First-principles data

With transition-state theory on r2SCAN+rVV10, we obtain for the reaction O-H* + Ru(acac)3 → O-Ru(acac)2* + Hacac (Ru(acac)3 = tris(acetylacetonato)ruthenium) at a full inhibitor layer of (dimethylamino)trimethylsilane (bound by SiMe3(NMe2) + H* → SiC3H9* + C2H7N; 2.8 per nm²) on amorphous SiO2 with 4.1 OH per nm² (1.45 nm² cell, gas at 10 Pa) (remark: not checked against measurements; crowded by its periodic images; from a constrained structure, not a true saddle; one patch of a glass that a learned potential made; the final products' energy is unknown; the slab has a lower form; with estimated vibrations) a log10 of the net rate per site in s⁻¹, ignoring competing reactions (150 °C) of -39.8, a log10 of the net rate per site in s⁻¹, ignoring competing reactions (250 °C) of -33.2 and a log10 of the net rate per site in s⁻¹, ignoring competing reactions (350 °C) of -28.6.